Task: estimate the rev-vdW-DF2 with spin-orbit coupling result for an 8-layer stack of MoS2 in AbA BcB CaC AbA BcB CaC AbA BcB stacking (sites lettered from the bottom, anions in capitals) (remark: not checked against measurements).
Answer: VBM weight on layer 6 from the bottom 28 %, VBM weight on layer 7 from the bottom 46 %, VBM weight on layer 8 from the bottom 18 %, conduction band edge at a fraction 0.56 of the path from Γ to K with respect to the vacuum level above the slab -4.945 eV, layer-projected weight of the conduction band minimum (CBM) on layer 1 from the bottom 30 % and layer-projected weight of the conduction band minimum (CBM) on layer 2 from the bottom 39 %

Q: What does r²SCAN+rVV10 give for a 6-layer stack of H-MoTe2 in AbA BcB AbA BcB AbA BcB stacking (stacking listed bottom to top, anions in uppercase) (remark: not checked against measurements)?
A: The VBM weight on layer 6 from the bottom is 2 %, the conduction band edge at a fraction 0.60 of the path from Γ to K with respect to the vacuum level above the slab is -4.021 eV, the layer-projected weight of the conduction band minimum (CBM) on layer 1 from the bottom is 6 %, the layer-projected weight of the conduction band minimum (CBM) on layer 2 from the bottom is 15 %, the layer-projected weight of the conduction band minimum (CBM) on layer 3 from the bottom is 30 % and the layer-projected weight of the conduction band minimum (CBM) on layer 4 from the bottom is 24 %.